α-cristobalite SiO2(101) slab bearing 4.9 single silanols (≡Si-OH) per square nanometer of surface, band of the rock of CH3 bonded to N (mixed with the antisymmetric deformation of CH3 bonded to N; the highest in wavenumber of 3 such; 2 modes per cell) at the reacting site after the step O-Mo(NMe2)3* → O-MoH(NMe2)2* + MeN=CH2 (earlier: Mo(NMe2)4 binds at O-H and loses NMe2 as HNMe2), computational cell 1.6 nm² in area
functional: rev-vdW-DF2
remark: such values missed their lab check in r2SCAN+rVV10; the product may have lower forms
ω_harm (intensity-weighted mean): 1239 cm^-1

Si(100)-(2×1)-H phase with all dimers doubly occupied as H–Si–Si–H, band of the rock of CH3 bonded to C (mixed with the rock of CH2 bonded to two C; rock of CH2 bonded to C and Si; one mode per cell) at the reacting site after the step Si-H* + Si(nPr)Cl3 → Si-Si(nPr)Cl2* + HCl, computational cell 1.2 nm² in area
functional: rev-vdW-DF2
remark: not checked against measurements; the product may have lower forms
per-cell infrared absorption intensity for light polarized normal to the surface: 0.9 km/mol

Ta(NH3)F5* → TaF5* + NH3* on the N-terminated ε-TaN(10-11) surface
functional: harmonic transition-state theory on RPBE//rev-vdW-DF2
log10 k_fwd (s⁻¹) at 200 °C: 8.8
log10 k_fwd (s⁻¹) at 300 °C: 9.8
log10 k_fwd (s⁻¹) at 400 °C: 10.6
log10 of the site-normalized backward rate constant in s⁻¹ at unit coverages, 300 °C: 4.6

baddeleyite-type HfO2, F(O)–Ti(Hf), charge 0, spin 1/2, on the O site with 3 Hf at a mean 2.08 Å, about C1 symmetry, nucleus: Hf with 7 O at 2.06 to 2.26 Å, 3.33 Å from the atom with the most spin
functional: DD-PBE0 on HSE06 geometries
remark: hardly checked against measurements for such a metal; the isotropic part lacks core polarization
¹⁷⁷Hf Fermi contact hyperfine interaction: 8.89 MHz
¹⁷⁷Hf anisotropic hyperfine parameter b (A∥ = a + 2b): 0.25 MHz